{"compound": "ScTi2BiO6", "space_group": "I4mm", "method": "DFT (r2SCAN)", "density of states within about 0.2 eV of the Fermi level [states/eV per atom]": 0.175, "spin polarisation near the Fermi level [%]": 80.61, "largest spin moment on one atom [μB]": 0.777}
{"compound": "RhSn2", "space_group": "I4/mcm", "system": "+2% biaxial strain in the (110) plane", "method": "optB86b-vdW", "density of states within about 0.2 eV of the Fermi level [states/eV per atom]": 0.426}
{"compound": "intermetallic WCo4Al5", "space_group": "P4/mmm", "method": "DFT (LDA)", "density of states within about 0.2 eV of the Fermi level [states/eV per atom]": 0.584, "largest spin moment on one atom [μB]": 0.000}
{"compound": "intermetallic Pt7Cu", "space_group": "Fm-3m", "method": "DFT (LDA)", "density of states within about 0.2 eV of the Fermi level [states/eV per atom]": 1.217}
{"compound": "TaC", "space_group": "P-62m", "system": "-3% biaxial strain in the (10-10) plane", "method": "DFT (LDA)", "density of states within about 0.2 eV of the Fermi level [states/eV per atom]": 0.630}
{"compound": "NiAs-type ZrTe", "space_group": "P63/mmc", "method": "rMS-RPBEl", "density of states within about 0.2 eV of the Fermi level [states/eV per atom]": 0.312, "energy relative to the P-6m2 structure [meV/atom]": 57.85}
{"compound": "Sn7C (tin carbide)", "space_group": "Pmm2", "method": "DFT (LDA)", "density of states within about 0.2 eV of the Fermi level [states/eV per atom]": 0.208}
{"compound": "VSSe", "space_group": "Cm", "method": "BEEF-vdW", "density of states within about 0.2 eV of the Fermi level [states/eV per atom]": 0.402, "spin polarisation near the Fermi level [%]": -59.94, "largest spin moment on one atom [μB]": 0.879}
{"compound": "Ni2GeSi", "space_group": "Pmc2_1", "system": "-0.8% uniaxial strain along [100]", "method": "DFT-PBEsol", "remark": "doubtful: the k-mesh, or the interpolation on it, may be too coarse", "density of states within about 0.2 eV of the Fermi level [states/eV per atom]": 0.287}
{"compound": "InB3NP3", "space_group": "Pm", "system": "at 12 GPa", "method": "DFT-PBEsol", "density of states within about 0.2 eV of the Fermi level [states/eV per atom]": 0.242}
{"compound": "Ti2W2Co2NiPt", "space_group": "Cmmm", "system": "+0.5% biaxial strain in the (001) plane", "method": "vdW-DF-cx", "density of states within about 0.2 eV of the Fermi level [states/eV per atom]": 0.955}
{"compound": "Zr2C", "space_group": "P-3m1", "method": "OFR2", "density of states within about 0.2 eV of the Fermi level [states/eV per atom]": 0.670, "mean Fermi velocity [10⁵ m/s]": 3.029}